DFT results

formula & symmetry & case & method & remark & result \\
\hline
tetragonal ordered Hg0.6Zn0.4S & I-4m2 & uniaxial strain ε = +1% along [001] & hybrid DFT (HSE06) & - & mean atomic volume 23 Å³ per atom \\
CaSi2O5 & C2/c & on the lattice of CaGe2O5 & DFT (r2SCAN) & doubtful & m_h* (harmonic average over directions) 2.604 m_e \\
orthorhombic Cr3FeCo4 & Pmm2 & - & DFT (r2SCAN) & - & mean atomic volume 10 Å³ per atom \\
ScPtCuSn & F-43m & - & hybrid DFT (HSE06) & - & computed E_gap 0.0 eV \\
trigonal Pb3TaZr2O9 & P-3m1 & in the unit cell of Pb3TaTi2O9 & MVS & - & near-Fermi-level density of states (DOS, window half-width ≈ 0.4 eV) 0.273 states/eV per atom \\
monoclinic Mg3LuAl2N3O3 & C2/m & - & AM05 & - & CBM effective mass 0.27 m_e \\
rhombohedral Sc8TiP6 & R-3 & under 1.5 GPa & PET-OMAD-S (machine-learned potential) & - & bulk modulus B_0 77 GPa \\
tetragonal ZrNb4Co & P4/mmm & - & hybrid DFT (HSE06) & - & computed E_gap 0.0 eV \\
orthorhombic Au9Zn2Cu & Cmmm & - & SevenNet-l3i5 (machine-learned potential) & without LO-TO splitting & maximum zone-center phonon frequency (no LO-TO splitting) 166 cm^-1 \\
NaCl & - & - & DFT (r2SCAN) & - & CBM effective mass 0.40 m_e \\
tetragonal MnPd & P4/mmm & uniaxial strain ε = -0.75% along [001] & rSCAN & - & computed E_gap 0.0 eV \\
hexagonal Co5Si & P-62m & - & DFT-PBEsol & doubtful & near-Fermi-level density of states (DOS, window half-width ≈ 0.2 eV) 1.328 states/eV per atom \\
tetragonal RuFe3Zn4 & P4/mmm & - & DFT-PBEsol & - & enthalpy of formation 0.1 eV/atom \\
rhombohedral MgGa2SiO6 & R3 & - & r2SCAN0 & - & computed E_gap 6.8 eV \\
Sr3Bi2O8 & R-3m & on the lattice of Sr3V2O8 & PBE0 & - & computed E_gap 3.7 eV \\
orthorhombic Hf2NbGeO8 & Cmmm & - & r2SCAN+rVV10 & doubtful: a missing or small moment may come from starting with too little spin, or none & near-Fermi-level density of states (DOS, window half-width ≈ 0.4 eV) 0.144 states/eV per atom \\
Na2ZnTiTe4 & I-4 & - & DFT-PBEsol & - & mean atomic volume 34 Å³ per atom \\
tetragonal Pt4AuNi5 & P4/mmm & - & PET-OMat-S (machine-learned potential) & - & bulk modulus B_0 201 GPa \\
cubic TiS2 & Fd-3m & +1.12% shear strain between [001] and [110] & DFT-PBEsol & - & strain energy E_s 0.287 meV/atom; τ_shear 0.455 GPa \\
MgZrIrIn & F-43m & - & mTASK & - & computed lowest direct bandgap 2.020 eV \\
orthorhombic YMnC2 & Cmcm & ↑↑↓↓ & hybrid DFT (HSE06) & doubtful: it includes the strain energy of another functional's geometry & energy difference ΔE with respect to the FM-initialised solution 145.0 meV per Mn atom \\
orthorhombic SrMg2Pd & Cmcm & in the unit cell of SrMg2Cu & DFT-PBEsol & - & 589 nm reflectivity 66.01 %; 589 nm refractive index 1.426; k at 589 nm 3.300; 193 nm refractive index 0.720; k at 193 nm 1.091 \\
monoclinic C3Br3N3 & C2/c & in the unit cell of C3Cl3N3 & rVV10 & - & mean nearest-neighbor separation 1.522 Å; average first-shell bond length around the Br site 1.893 Å \\
trigonal ordered Si0.5Ge0.125Sn0.375 & P3m1 & +1.6% biaxial strain parallel to (0001) & DFT (r2SCAN) & - & near-Fermi-level density of states (DOS, window half-width ≈ 0.2 eV) 0.028 states/eV per atom; strain energy E_s 6.097 meV/atom; average in-plane normal stress (+ tensile, − compressive) 2.374 GPa \\